Calculated properties

| Formula | Symmetry | Theory | Result |
|---|---|---|---|
| tetragonal Y₂ScBN₄ | #139 | SevenNet-l3i5 (machine-learned potential) | Hill shear modulus 76.89 GPa; Young's modulus (Voigt–Reuss–Hill average) 195.2 GPa; elastic constant C11 204.2 GPa; elastic constant C12 71.00 GPa; elastic constant C13 112.1 GPa; elastic constant C33 329.9 GPa |
| trigonal Ga₄Se₃S | #156 | PET-OMAD-S+D3(BJ) (machine-learned potential) | Hill shear modulus 24.22 GPa; Young's modulus (Voigt–Reuss–Hill average) 60.00 GPa; elastic constant C11 103.4 GPa; elastic constant C12 30.33 GPa; elastic constant C13 13.48 GPa; elastic constant C33 50.09 GPa |
| tetragonal MgCdTe₂ | #122 | MACE-MPA-0 (machine-learned potential) | Hill shear modulus 11.87 GPa; Young's modulus (Voigt–Reuss–Hill average) 31.76 GPa; elastic constant C11 42.14 GPa; elastic constant C12 27.95 GPa; elastic constant C13 28.11 GPa; elastic constant C33 41.29 GPa |
| orthorhombic Y₂TaNbO₈ | #30 | MACE-MPA-0 (machine-learned potential) | Hill shear modulus 51.69 GPa; Young's modulus (Voigt–Reuss–Hill average) 139.9 GPa; Voigt-Reuss-Hill Poisson ratio ν_VRH 0.353; polycrystalline P-wave velocity 6.117 km/s; shear sound speed (polycrystalline) 2.913 km/s; Debye characteristic temperature from elastic data 413.1 K |